Compound & Space group & Method & Result \\
\hline
Mo5N4 & Pmmn & DFT-r2SCAN & cell volume per atom 10.7 Å³ per atom \\
Au2ScZn & Fm-3m & DFT-r2SCAN & density 12.05 g/cc; formation energy with respect to competing phases 30 meV per atom; cohesion energy 3.73 eV/atom; DOS at EF 0.45 per eV per atom \\
NiO5Sc2 & C2/c & r²SCAN+U & E_form -2.60 eV/atom \\
BiC & C2/m & r²SCAN+rVV10 & E_form 0.97 eV/atom \\
CoRu2S6 & P-3 & r²SCAN+rVV10 & density 5.76 g/cc; formation energy with respect to competing phases 11 meV per atom; cohesion energy 4.74 eV/atom; DOS at EF 0.15 per eV per atom \\
CaFeO3 & Pnma & DFT-r2SCAN & modulus of elasticity in shear 90 GPa; modulus of elasticity in tension 230 GPa \\
S5SiSr2Zn & Pnma & DFT-r2SCAN & E_form -1.52 eV/atom \\
C3Mn4V5 & I4/mmm & DFT-r2SCAN & bulk modulus 164 GPa \\